When the band of the Si-N stretch of NH2 bonded to Si (3 modes per cell) at the reacting site before the step N-H* + Hf(NMe2)4 → N-Hf(NMe2)3* + HNMe2 on amorphous Si₃N₄ at surface coverages of 4.3 nm⁻² for NH₂ and 4.3 nm⁻² for NH (1.2 nm² surface cell) is calculated with r2SCAN+rVV10 (remark: such values missed their lab check in r2SCAN+rVV10; one small patch, and a learned potential made the glass), the min. harmonic freq. in the band is 820 cm⁻¹ and the ν̃_harm of the band's highest-wavenumber component is 835 cm⁻¹. When the band of the torsion of CH3 bonded to N (3 modes per cell) at the reacting site after the step Hf(NMe2)4 → Hf(NMe2)3* + NMe2* on Ru(0001), with a quarter layer of O in hcp hollows (2×2) (1.0 nm² cell) is calculated with r2SCAN+rVV10 (remark: such values missed their lab check in r2SCAN+rVV10; the product may have lower forms), the min. harmonic freq. in the band is 328 cm⁻¹ and the ν̃_harm of the band's highest-wavenumber component is 358 cm⁻¹. We ran r2SCAN+rVV10 on the band of the antisymmetric Cu-O stretch of O bonded to three Cu (2 modes per cell) at the reacting site after the step MoO2Cl2 → MoOCl2* + O* on bare Cu(111) (0.9 nm² cell) (remark: such values missed their lab check in r2SCAN+rVV10; the product may have lower forms) and found that its min. harmonic freq. in the band is 434 cm⁻¹ and its ν̃_harm of the band's highest-wavenumber component is 445 cm⁻¹. When the band of the antisymmetric C-H stretch of CH3 bonded to N (the 2nd highest in wavenumber of 3 such; 12 modes per cell) at the reacting site after the step Hf(NMe2)4 → Hf(NMe2)3* + NMe2* on bare (10-10) facet of GaN (1.0 nm² surface cell) is calculated with r2SCAN+rVV10 (remark: the product may have lower forms), the min. harmonic freq. in the band is 2987 cm⁻¹, the ν̃_harm of the band's highest-wavenumber component is 3073 cm⁻¹, the harmonic vibrational frequency for an electric field normal to the surface is 3016 cm⁻¹ and the harmonic wavenumber for an electric field parallel to the surface is 3003 cm⁻¹.